Calculated properties

With HISS, we obtain for a Si vacancy with added 4 H near the interface of SiO2 on 4H-SiC(11-20) (2.3 Å into the 4H-SiC from interface 1) (remark: one site in one model; the defect moves or rebonds away from this site; a broken-symmetry spin state; not checked against measurements) a total detachment energy of 4 H to free atoms at unchanged charge state 0 of 15.31 eV.